## Sn₇GeO₁₆ in Immm, orthorhombic
r²SCAN results
ΔHf: -1.8 eV/atom

## rutile GeO₂
strained cells' levels (r2SCAN, without spin-orbit coupling) results
deformation potential Ξ of the conduction band: 13.7 eV

## Ga₂NiLi₄ in R-3m, rhombohedral
r2SCAN, quasi-harmonic to first order results
mean linear thermal expansion coefficient at 300 K from r2SCAN: 30.0 ppm/K
mode-averaged Grüneisen parameter at 300 K calculated with the r²SCAN functional: 1.31
constant-volume thermal pressure coefficient at 300 K from the r2SCAN functional: 3.42 MPa/K

## Ru₂TaMg in Fm-3m, cubic
r2SCAN, with independent particles results
optical constant k of the film at 248 nm: 2.98
film n at 248 nm: 1.99

## MoLiN₂ in R3m, rhombohedral
r²SCAN results
remark: the magnetic order is undecided
total magnetic moment per atom: 0.1 Bohr magnetons per atom

## TiPbBa₂O₆(310) surface in P4mm, tetragonal
r²SCAN results
surface energy per unit area: 1.1 J m-2

## δ-MoN in P63mc, (30-31) surface
r²SCAN results
surface energy per unit area: 2.4 J m-2

## Li₇B₈C₈ in P-3m1, trigonal
r²SCAN results
theoretical electronic band gap: 0.0 eV

## Pd₂NiFe in P4/mmm, tetragonal
r²SCAN results
largest atomic magnetic moment: 3.48 μB
volume magnetization μ0M: 1.07 T
absolute value of the spin polarization at EF: 64 %
energy of the lowest non-ferromagnetic order relative to the ferromagnetic state: 62 meV per magnetic atom

## Ga₃Zn₃Mo in R-3m, rhombohedral
r2SCAN, from the Fermi surface results
average plasma frequency: 5.36 eV

## BaScSb in P4/nmm
r2SCAN+rVV10 results
theoretical electronic band gap: 0.0 eV

## InCdHgCuS₄ in I-4, tetragonal
r2SCAN+rVV10 results
shear modulus G: 19 GPa
Young's modulus E: 53 GPa